Simulation summary

surface of amorphous HfO2, initially clean, with HBr adsorbed at an areal density of 7.5 nm⁻², 1.20 nm^2 surface supercell by r2SCAN+rVV10 (remark: a rebuilt layer, which a real surface needn't reach; one patch of a glass that a learned potential made) -> average Bader charge on added Br atoms coordinated to 1 Hf -0.58 e, average Br–Hf distance for added Br with 1 bonded Hf neighbours 2.500 Å